Calculated properties

Compound & Space group & System & Functional & Remark & Result & observed \\
\hline
PdIn & Pm-3m & +2% biaxial strain in the (111) plane & WC & - & average DOS within approximately ±0.2 eV of the Fermi level 0.368 states/eV per atom; mean carrier speed at the Fermi energy 9.618 10⁵ m/s; E(ε) − E(0) 7.550 meV/atom; average in-plane normal stress (+ tensile, − compressive) 3.960 GPa & - \\
AgCu$_{2}$ intermetallic & P6$_{3}$/mmc & - & vdW-DF3-opt2 & - & average DOS within approximately ±0.2 eV of the Fermi level 0.293 states/eV per atom & - \\
Zr2InS4 & P2/m & - & DFT-r2SCAN & - & average DOS within approximately ±0.2 eV of the Fermi level 0.356 states/eV per atom & - \\
Pd$_{2}$Ni intermetallic & I4/mmm & +3% uniaxial strain along [001] & PBEsol+SOC & - & average DOS within approximately ±0.2 eV of the Fermi level 1.600 states/eV per atom; largest atomic spin magnetic moment 0.845 μB; largest orbital moment magnitude on any atom 0.079 μB & - \\
Ti$_{2}$SnN (titanium tin nitride) & R$\bar{3}$m & on the lattice of Ti2GeN & MS-PBEl & - & average DOS within approximately ±0.2 eV of the Fermi level 0.676 states/eV per atom; mean carrier speed at the Fermi energy 3.990 10⁵ m/s & - \\
TaW$_{2}$Ru intermetallic & Pm & - & optB86b-vdW & - & average DOS within approximately ±0.2 eV of the Fermi level 0.879 states/eV per atom; mean carrier speed at the Fermi energy 3.990 10⁵ m/s & - \\
Hf$_{2}$TiN$_{3}$ (hafnium titanium nitride) & Immm & - & DFT-HSE06 & - & average DOS within approximately ±0.2 eV of the Fermi level 0.312 states/eV per atom & - \\
Sc$_{3}$SnO (scandium tin oxide) & Pm$\bar{3}$m & - & DFT-r2SCAN & - & average DOS within approximately ±0.2 eV of the Fermi level 0.959 states/eV per atom; Hill-averaged shear modulus G$_{H}$ 32.06 GPa; Young's modulus (Voigt–Reuss–Hill average) 87.49 GPa; elastic stiffness coefficient c$_{11}$ 135.4 GPa; elastic stiffness coefficient c$_{12}$ 93.87 GPa; elastic stiffness coefficient c$_{44}$ 42.90 GPa & - \\
body-centered cubic vanadium & - & - & DFT-r2SCAN & - & average DOS within approximately ±0.2 eV of the Fermi level 1.690 states/eV per atom; mean carrier speed at the Fermi energy 4.114 10⁵ m/s; directionally averaged bare plasma frequency 8.213 eV; ρ$_{0λ}$ averaged over transport directions 3.538 10⁻¹⁶ Ω m² & plasma energy 4.92 eV (from infrared Drude fit, optical) \\
Ru$_{3}$IrNi$_{2}$ intermetallic & P3m1 & - & WC & - & average DOS within approximately ±0.2 eV of the Fermi level 1.278 states/eV per atom & - \\
Ba$_{2}$TiTaO$_{6}$ (barium titanium tantalum oxide) & Fm$\bar{3}$m & - & optB88-vdW & - & average DOS within approximately ±0.2 eV of the Fermi level 0.235 states/eV per atom & - \\
AlInAg$_{2}$Cu$_{2}$Zr$_{2}$ & P$\bar{4}$m2 & - & WC & - & average DOS within approximately ±0.2 eV of the Fermi level 0.360 states/eV per atom & - \\
hcp strontium & - & - & DFT-HSE06 & - & average DOS within approximately ±0.2 eV of the Fermi level 1.020 states/eV per atom; mean carrier speed at the Fermi energy 4.204 10⁵ m/s & - \\
SrPtPdZn intermetallic & R3m & - & BEEF-vdW & - & average DOS within approximately ±0.2 eV of the Fermi level 0.339 states/eV per atom; mean carrier speed at the Fermi energy 6.515 10⁵ m/s & - \\
iron disilicide & P4/mmm & - & DFT-PBEsol & - & average DOS within approximately ±0.2 eV of the Fermi level 0.398 states/eV per atom; mean carrier speed at the Fermi energy 2.401 10⁵ m/s & - \\
La$_{3}$AuCu$_{2}$ intermetallic & P4/mmm & on the lattice of La3AuZn2 & DFT-HSE06 & doubtful & average DOS within approximately ±0.2 eV of the Fermi level 0.709 states/eV per atom & - \\
KMnSe2 & I-4m2 & - & SCAN & - & average DOS within approximately ±0.2 eV of the Fermi level 0.387 states/eV per atom; mean carrier speed at the Fermi energy 3.682 10⁵ m/s; spin polarization around the Fermi energy 100 %; largest atomic spin magnetic moment 4.068 μB & - \\
HfCoZn intermetallic & Cmcm & - & WC & - & average DOS within approximately ±0.2 eV of the Fermi level 0.539 states/eV per atom & - \\
PtCu$_{2}$Al intermetallic & P4/mmm & - & DFT-PBEsol & - & average DOS within approximately ±0.2 eV of the Fermi level 0.390 states/eV per atom; mean carrier speed at the Fermi energy 6.469 10⁵ m/s; Hill-averaged shear modulus G$_{H}$ 65.80 GPa; Young's modulus (Voigt–Reuss–Hill average) 176.5 GPa; elastic stiffness coefficient c$_{11}$ 242.2 GPa; elastic stiffness coefficient c$_{12}$ 176.7 GPa & - \\
ordered PdGe$_{0.4}$Si$_{0.6}$ & P4/mmm & - & DFT-r2SCAN & - & average DOS within approximately ±0.2 eV of the Fermi level 0.406 states/eV per atom & - \\
ZrMoZn4 & F-43m & - & revTPSS & - & average DOS within approximately ±0.2 eV of the Fermi level 0.422 states/eV per atom & - \\
Y$_{2}$CuSn intermetallic & P4/mmm & - & DFT-HSE06 & - & average DOS within approximately ±0.2 eV of the Fermi level 0.706 states/eV per atom; mean carrier speed at the Fermi energy 3.457 10⁵ m/s; Hill-averaged shear modulus G$_{H}$ 34.27 GPa; Young's modulus (Voigt–Reuss–Hill average) 87.69 GPa; elastic stiffness coefficient c$_{11}$ 109.5 GPa; elastic stiffness coefficient c$_{12}$ 33.21 GPa & - \\
Ba$_{3}$MgO (barium magnesium oxide) & Pm$\bar{3}$m & +2% biaxial strain in the (001) plane & optB88-vdW & - & average DOS within approximately ±0.2 eV of the Fermi level 0.959 states/eV per atom; E(ε) − E(0) 1.988 meV/atom; average in-plane normal stress (+ tensile, − compressive) 0.530 GPa & - \\
tungsten digermanide & I4/mmm & - & rSCAN & - & average DOS within approximately ±0.2 eV of the Fermi level 0.214 states/eV per atom; mean carrier speed at the Fermi energy 4.608 10⁵ m/s & - \\
YTaAs (yttrium tantalum arsenide) & I4/mmm & +2.25% biaxial strain in the (001) plane & DFT-PBEsol & - & average DOS within approximately ±0.2 eV of the Fermi level 0.631 states/eV per atom; E(ε) − E(0) 16.23 meV/atom; average in-plane normal stress (+ tensile, − compressive) 5.542 GPa & - \\
Ba2Zn2SiGe & P-6m2 & - & HSEsol & - & average DOS within approximately ±0.2 eV of the Fermi level 0.176 states/eV per atom & - \\
LaPdIn$_{2}$Si (lanthanum palladium indium silicide) & Imm2 & - & DFT-PBEsol & - & average DOS within approximately ±0.2 eV of the Fermi level 0.260 states/eV per atom & - \\
TaTi$_{3}$C$_{4}$ (tantalum titanium carbide) & Pm$\bar{3}$m & - & DFT-r2SCAN & - & average DOS within approximately ±0.2 eV of the Fermi level 0.208 states/eV per atom & - \\
Ba3PdAs4 & Immm & - & DFT (LDA) & - & average DOS within approximately ±0.2 eV of the Fermi level 0.348 states/eV per atom & - \\
Pd$_{2}$Tl$_{3}$ intermetallic & P$\bar{3}$m1 & - & DFT-PBEsol & - & average DOS within approximately ±0.2 eV of the Fermi level 0.291 states/eV per atom; Hill-averaged shear modulus G$_{H}$ 25.03 GPa; Young's modulus (Voigt–Reuss–Hill average) 68.21 GPa; elastic stiffness coefficient c$_{11}$ 107.0 GPa; elastic stiffness coefficient c$_{12}$ 70.21 GPa; elastic stiffness coefficient c$_{13}$ 60.68 GPa & - \\
La$_{2}$RuC (lanthanum ruthenium carbide) & Immm & - & DFT-PBEsol & - & average DOS within approximately ±0.2 eV of the Fermi level 0.844 states/eV per atom; mean carrier speed at the Fermi energy 3.779 10⁵ m/s; Hill-averaged shear modulus G$_{H}$ 19.94 GPa; Young's modulus (Voigt–Reuss–Hill average) 52.27 GPa; directionally averaged bare plasma frequency 4.045 eV; ρ$_{0λ}$ averaged over transport directions 13.93 10⁻¹⁶ Ω m² & - \\
Sb$_{2}$B$_{3}$P$_{4}$As & R3m & - & DFT-HSE06 & - & average DOS within approximately ±0.2 eV of the Fermi level 0.207 states/eV per atom & - \\